Calculated properties

## SmYbS3 (Cmcm)
DFT-r2SCAN results
remark: 4f levels left out
energy above hull: 26 meV/atom
density: 6.10 g/cm³
net moment without the 4f moments of Sm: 0.00 μB per formula unit
formation energy with spin-orbit coupling: -2.230 eV/atom

## Co2GeSi (P21)
DFT-r2SCAN results
elastic constant (C44): 113 GPa
elastic constant (C55): 112 GPa
elastic constant (C66): 114 GPa
elastic constant (C15): 0.8 GPa
elastic constant (C25): 1.9 GPa
elastic constant (C35): -4.5 GPa